First-principles data

Q: What does r2SCAN0 give for Al2Ga4PSb5 [P3m1, trigonal]?
A: The mean atomic volume is 27.1 Å³/atom.

Q: What does r2SCAN give for ordered HgS0.6Se0.4 [R3m, rhombohedral]?
A: The mean atomic volume is 27.4 Å³/atom.

Task: estimate the r2SCAN+rVV10 result for Cs2TeCl4I2 [I4/mmm] (at 4.5 GPa).
Answer: mean atomic volume 30.2 Å³/atom

Task: estimate the SevenNet-0 (machine-learned potential) result for the magnesium platinum hydride MgPtH4 [Immm, orthorhombic] (remark: doubtful: it relaxed to a cell whose proportions differ from the given one's by over 8%).
Answer: mean atomic volume 11.3 Å³/atom

Q: What does OFR2 give for the Mg-Pt-Ga compound MgPt6Ga [P4/mmm, tetragonal]?
A: The mean atomic volume is 14.9 Å³/atom.

Q: What does PET-MAD-S 1.6 (machine-learned potential) give for the Mg-Hf-Zn compound Mg2HfZn3 [P4/mmm, tetragonal]?
A: The mean atomic volume is 17.4 Å³/atom.

Q: What does LDA give for ordered Rb0.5K0.5Cl [Fm-3m, cubic]?
A: The mean atomic volume is 25.7 Å³/atom.

Q: What does PET-OMat-S (machine-learned potential) give for ScAlN2 [I41/amd] (at 12 GPa)?
A: The mean atomic volume is 9.6 Å³/atom.

Q: What does PBEsol give for the Ag-Cu-Al compound AgCuAl6 [P4/mmm, tetragonal]?
A: The mean atomic volume is 15.6 Å³/atom.

Q: What does SCAN+rVV10 give for MgPbS2 [P63mc]?
A: The mean atomic volume is 25.3 Å³/atom.

Task: estimate the PET-MAD-S 1.6+D3(BJ) (machine-learned potential) result for BiSbTe5 [Cm, monoclinic] (uniaxial strain ε = -2% along [010]).
Answer: mean atomic volume 37.2 Å³/atom

Task: estimate the r2SCAN result for the Ca-Bi compound CaBi [P63/mmc, hexagonal] ((0001) biaxial strain, ε = +1.6%).
Answer: mean atomic volume 35.8 Å³/atom

Task: estimate the r2SCAN+D3(BJ) result for TiGe2O6 [P-31m, trigonal].
Answer: mean atomic volume 9.5 Å³/atom

Q: What does HSE12s give for Y2Si3Al3 [Pmmm, orthorhombic]?
A: The mean atomic volume is 18.3 Å³/atom.

Task: estimate the r2SCAN result for the zinc cobalt germanide ZnCo3Ge2 [P6/mmm, hexagonal].
Answer: mean atomic volume 13.7 Å³/atom

Q: What does PET-OMat-S (machine-learned potential) give for AlB2N3 [Cmc21, orthorhombic] ((001) biaxial strain, ε = +3%)?
A: The mean atomic volume is 7.7 Å³/atom.